TASK on r2SCAN geometries predicts that GaSb (F-43m) with Bi on 3.12% of the Sb sites (5.5×10²⁰ cm⁻³) (periodic array of neutral dopants, at the undoped r2SCAN+rVV10 lattice, no spin-orbit coupling) (remark: not checked against measurements) has a dopant scattering potential for electrons (rms matrix element times cell volume, between states 0.89 Å⁻¹ apart and 0.14 eV from the band edge) of 28 eV Å³.

LAK on r2SCAN geometries predicts that cubic SrTiO3 (Pm-3m) with Sb on 12.5% of the Ti sites (2.1×10²¹ cm⁻³) (periodic array of neutral dopants, at the undoped r2SCAN lattice, no spin-orbit coupling) (remark: not checked against measurements; forms that distort the whole host were lower) has a dopant scattering potential for electrons (rms matrix element times cell volume, between states 0.80 Å⁻¹ apart and 0.09 eV from the band edge) of 68 eV Å³.

r²SCAN gives the F-43m AlSb host with oxygen incorporated at 3.12% of the antimony lattice positions (5.4×10²⁰ cm⁻³) (dopants neutral and periodically arranged, cell fixed at undoped r2SCAN+rVV10, Wyckoff site symmetry 3m, no SOC) (remark: not checked against measurements) a dopant scattering potential for electrons (rms matrix element times cell volume, between states 1.02 Å⁻¹ apart and 0.02 eV from the band edge) of 89 eV Å³.

r²SCAN gives rutile GeO2 (P42/mnm) with Sb on 2.08% of the Ge sites (7.5×10²⁰ cm⁻³) (periodic array of neutral dopants, at the undoped r2SCAN lattice, no spin-orbit coupling) (remark: not checked against measurements) a dopant scattering potential for electrons (rms matrix element times cell volume, between states 0.62 Å⁻¹ apart and 1.07 eV from the band edge) of 99 eV Å³.

LAK on r2SCAN geometries predicts that the P63mc phase of ZnO incorporating 1.2×10²¹ As atoms per cm³ in place of 2.78% of its Zn atoms (neutral dopants repeated periodically, r2SCAN lattice constants of the undoped host, site symmetry m (C_s), SOC neglected) (remark: not checked against measurements; another form is close in energy, and other methods may prefer it) has a dopant scattering potential for electrons (rms matrix element times cell volume, between states 0.60 Å⁻¹ apart and 1.05 eV from the band edge) of 140 eV Å³.

r²SCAN gives Zn2SnO4 (P4122) with 6.25% of the Sn atoms replaced by Si (7.7×10²⁰ cm⁻³) (periodic charge-neutral doping, pristine r2SCAN lattice constants, SOC not included) (remark: not checked against measurements) a dopant scattering potential for electrons (rms matrix element times cell volume, between states 0.63 Å⁻¹ apart and 1.11 eV from the band edge) of 38 eV Å³.

r²SCAN gives heavily Sb-doped diamond (Fd-3m, doping concentration 5.5 × 10²¹ cm⁻³, 3.12% of C lattice sites) (periodic charge-neutral doping, pristine r2SCAN lattice constants, SOC not included) (remark: not checked against measurements) a dopant scattering potential for electrons (rms matrix element times cell volume, between states 1.25 Å⁻¹ apart and 0.34 eV from the band edge) of 21 eV Å³.

LAK on r2SCAN geometries gives the F-43m GaSb host with scandium incorporated at 3.12% of the gallium lattice positions (5.5×10²⁰ cm⁻³) (neutral dopants in a periodic supercell, lattice constants fixed at the undoped r2SCAN+rVV10 values, without SOC) (remark: not checked against measurements) a dopant scattering potential for electrons (rms matrix element times cell volume, between states 0.89 Å⁻¹ apart and 0.14 eV from the band edge) of 66 eV Å³.

TASK on r2SCAN geometries gives the P63mc phase of GaN incorporating 1.2×10²¹ Sb atoms per cm³ in place of 2.78% of its N atoms (periodic charge-neutral doping, pristine r2SCAN lattice constants, SOC not included) (remark: not checked against measurements) a dopant scattering potential for electrons (rms matrix element times cell volume, between states 0.61 Å⁻¹ apart and 1.21 eV from the band edge) of 73 eV Å³.

r²SCAN gives 4H-SiC (P63mc) with O on 2.78% of the Si sites (1.3×10²¹ cm⁻³) (periodic array of neutral dopants, site beside 4 C (hexagonal), at the undoped r2SCAN lattice, site symmetry m, no spin-orbit coupling) (remark: not checked against measurements; another form is close in energy, and other methods may prefer it) a dopant scattering potential for electrons (rms matrix element times cell volume, between states 0.79 Å⁻¹ apart and 0.40 eV from the band edge) of 57 eV Å³.

LAK on r2SCAN geometries predicts that the F-43m SiGe host with oxygen incorporated at 3.12% of the germanium lattice positions (7.3×10²⁰ cm⁻³) (ordered alloy, periodic array of neutral dopants, at the undoped r2SCAN lattice, site symmetry mm2, no spin-orbit coupling) (remark: not checked against measurements) has a dopant scattering potential for electrons (rms matrix element times cell volume, between states 0.57 Å⁻¹ apart and 0.04 eV from the band edge) of 13 eV Å³.

LAK on r2SCAN geometries predicts that substitutionally Cl-doped w-CdS (P6_3mc), Cl on 6.25% of the S sites, 1.2×10²¹ cm⁻³ (neutral dopants in a periodic supercell, lattice constants fixed at the undoped r2SCAN+rVV10 values, without SOC) (remark: not checked against measurements) has a dopant scattering potential for electrons (rms matrix element times cell volume, between states 0.47 Å⁻¹ apart and 0.85 eV from the band edge) of 80 eV Å³.

r²SCAN gives cubic ZnS (F-43m) doped with Br on 3.12% of the S sites (8.0×10²⁰ cm⁻³) (periodic charge-neutral doping, pristine r2SCAN lattice constants, SOC not included) (remark: not checked against measurements) a dopant scattering potential for electrons (rms matrix element times cell volume, between states 0.58 Å⁻¹ apart and 1.17 eV from the band edge) of 28 eV Å³.

LAK on r2SCAN geometries predicts that AlSb:Te (F-43m, [Te] = 1.1×10²¹ cm⁻³, 6.25% of the Sb sublattice) (neutral dopants in a periodic supercell, lattice constants fixed at the undoped r2SCAN+rVV10 values, without SOC) (remark: not checked against measurements) has a dopant scattering potential for electrons (rms matrix element times cell volume, between states 1.02 Å⁻¹ apart and 0.02 eV from the band edge) of 49 eV Å³.

LAK on r2SCAN geometries gives α-Ga2O3 (R-3c) with Nb on 1.56% of the Ga sites (6.5×10²⁰ cm⁻³) (periodic array of neutral dopants, at the undoped r2SCAN lattice, no spin-orbit coupling) (remark: not checked against measurements; dopant states pin the Fermi level, so the carrier count is an estimate) a dopant scattering potential for electrons (rms matrix element times cell volume, between states 0.59 Å⁻¹ apart and 1.04 eV from the band edge) of 39 eV Å³.

HSE06 on r2SCAN geometries predicts that the F-43m CdTe host with aluminum incorporated at 3.12% of the cadmium lattice positions (4.5×10²⁰ cm⁻³) (neutral dopants in a periodic supercell, lattice constants fixed at the undoped r2SCAN+rVV10 values, without SOC) (remark: not checked against measurements) has a dopant scattering potential for electrons (rms matrix element times cell volume, between states 0.48 Å⁻¹ apart and 1.21 eV from the band edge) of 92 eV Å³.

TASK on r2SCAN geometries gives 4H-SiC (space group P6₃mc) with 0.781% of the Si atoms replaced by N (3.8×10²⁰ cm⁻³) (neutral dopant in a periodic supercell, quasi-cubic site with 4 C neighbors, undoped r2SCAN lattice parameters, C_s site symmetry, without SOC) (remark: not checked against measurements; another form is close in energy, and other methods may prefer it) a dopant scattering potential for electrons (rms matrix element times cell volume, between states 1.18 Å⁻¹ apart and 0.00 eV from the band edge) of 63 eV Å³.